Simulation summary

Q: What does r2SCAN give for In5Au4Sr2 (Immm)?
A: The average Bader volume of Sr is 19.6 Å^3, the average Bader volume of Au is 26.2 Å^3 and the average Bader volume of In is 24.6 Å^3.